Calculated properties

[rVV10] discandium carbide (#164), -1.5% biaxial strain in the (0001) plane: DOS within ~0.2 eV of EF = 0.847 states/eV per atom, mean magnitude of the group velocity on the Fermi surface = 2.006 10⁵ m/s, strain energy = 6.252 meV/atom, average of the two in-plane principal stresses (tension taken as positive) = -3.817 GPa
[PBEsol] ZnMg₅ (#38), +3% biaxial strain in the (100) plane: DOS within ~0.2 eV of EF = 0.351 states/eV per atom, strain energy = 9.947 meV/atom, average of the two in-plane principal stresses (tension taken as positive) = 2.339 GPa
[PBEsol] CuInCsSe₂ (#67): DOS within ~0.2 eV of EF = 0.622 states/eV per atom
[MS2] CuAuBa₂As₂ (#187), at 6 GPa: DOS within ~0.2 eV of EF = 0.107 states/eV per atom
[optB88-vdW] Co3Ni2AgIn2 (R3m): DOS within ~0.2 eV of EF = 1.544 states/eV per atom, spin polarization P close to the Fermi level = -70.97 %, largest atomic spin magnetic moment = 1.360 Bohr magnetons
[HSE06] BaSbAs₂ (#12), at 4 GPa: DOS within ~0.2 eV of EF = 0.047 states/eV per atom
[PBEsol] SnPdAg₂ (#11), +3% shear strain between [010] and [100]: DOS within ~0.2 eV of EF = 0.351 states/eV per atom, strain energy = 0.599 meV/atom, shear stress = 0.385 GPa
[LDA] Ni2CuSn4 (R-3m): DOS within ~0.2 eV of EF = 0.369 states/eV per atom
[PBEsol] ScHf₂N (#160): DOS within ~0.2 eV of EF = 0.822 states/eV per atom, mean magnitude of the group velocity on the Fermi surface = 2.296 10⁵ m/s
[optB88-vdW] AuAl (P21/m), +1% uniaxial strain along [001]: DOS within ~0.2 eV of EF = 0.235 states/eV per atom
[HSE06] ordered Hg₀.₆Zn₀.₄Te (#166) (remark: doubtful: the k-mesh, or the interpolation on it, may be too coarse): DOS within ~0.2 eV of EF = 0.390 states/eV per atom
[HSE06] Ga₄PdCo₂Ir (#166): DOS within ~0.2 eV of EF = 0.285 states/eV per atom, spin polarization P close to the Fermi level = 1.95 %, largest atomic spin magnetic moment = 1.708 Bohr magnetons